F at the (10-13)[1-210] symmetric tilt grain boundary of hcp Ru, replacing Ru at the most compressed boundary site, coverage of one solute atom per 0.67 nm² by r²SCAN (remark: this method missed its lab check) → dopant or impurity segregation energy, bulk Ru substitutional site as zero (negative if trapped) -0.51 eV
Pt at the coincidence interface of Ru(0001) with Ti-terminated TiN(111), one solute atom per 1.01 nm², matched at 16:13 surface cells, rotated by 13.9°, TiN strained by 0.3% and 0.3% by GGA-PBEsol (remark: not checked against measurements; an idealized interface, with no sites tried inside the TiN) → E_seg,min (from a bulk Ru substitutional site, negative if bound) -0.66 eV
Zr segregated to the coincidence interface between Ru(0001) and Ta-terminated TaN(0001) in the WC structure, 1 solute per 1.01 nm², 16:13 surface unit cell match, twist angle 13.9°, TaN strain 2.2% and 2.2% by RPBE (remark: not checked against measurements; an idealized interface, with no sites tried inside the TaN) → E_seg,min (from a bulk Ru substitutional site, negative if bound) -0.34 eV